the reaction Ir(CH2CHCHCH2)(Cp)* → Ir(CH2CHCCH2)(Cp)* + H* on Ir(211) precovered with 7.7 CO per nm², 1.82 nm² cell by r2SCAN+rVV10//rev-vdW-DF2 (remark: the same calculation in rev-vdW-DF2 missed its lab check on clean surfaces' barriers) => forward barrier Ea,fwd, referenced to the adsorbed reactant 0.93 eV, ETS − E(gas-phase reactant) -2.53 eV